Simulation summary

chalcopyrite CuBSe2 (I-42d) by HSEsol -> magnetic moment 0.00 μB per atom
zinc-blende beryllium oxide by r²SCAN+rVV10 -> magnetic moment 0.00 μB per atom
orthorhombic Bi3TeO7 (C2221) by DFT (r2SCAN) -> magnetic moment 0.00 μB per atom
cubic calcium molybdenum oxide (CaMo2O4) (Fd-3m) by r²SCAN+U -> magnetic moment 0.00 μB per atom
LaPaO4 (P4/mmm) by hybrid DFT (HSE06) -> magnetic moment 0.00 μB per atom
rhombohedral scandium titanium tungsten carbide (ScTi2W3C6) (R3m) by DFT (r2SCAN) -> magnetic moment 0.00 μB per atom
orthorhombic strontium cadmium bismuth telluride (Sr9Cd4Bi8Te) (Pbam) by r²SCAN+rVV10 -> magnetic moment 0.00 μB per atom
BeW6O12 (P1) by DFT (r2SCAN) -> magnetic moment 0.00 μB per atom